DFT results

At the HISS level, Ti₂NbMoN₂ [Imm2] (with the lattice vectors of Ti₂VMoN₂) shows a density of electronic states g(E) within roughly 0.2 eV on either side of the Fermi level of 0.317 states/eV per atom.
According to GGA-PBEsol, SrNiTeO₆ [P312] (remark: doubtful) has a low-frequency dielectric constant of 10.8.